Simulation summary

Q: What does r2SCAN+rVV10 give for non-crystalline Zn0.77Ge0.13W0.1O1.33 (remark: a learned potential made the glass)?
A: The average Born effective charge of Ge is 3.32 e, the average Born effective charge of O is -1.96 e, the average Born effective charge of W is 5.07 e and the average Born effective charge of Zn is 2.17 e.

Task: estimate the r2SCAN+rVV10 result for non-crystalline Al0.53B0.26Na0.12Si0.09O1.425 (remark: a learned potential made the glass).
Answer: average Born effective charge of Al 2.67 e, average Born effective charge of B 2.12 e, average Born effective charge of Na 1.11 e, average Born effective charge of O -1.67 e and average Born effective charge of Si 3.06 e